Simulation summary

Ti2Ta2Si3Ge (Pm) by DFT (PBE) => mean Ti–neighbor distance (11 nearest neighbors) 2.805 Å